Calculations on InGaY2N4 (P-42m) with WC yield a volume of 16 Å³/atom.